r2SCAN predicts that Fe4Al3Ge in Im-3m has a magnetization M of 0.3 μB per atom.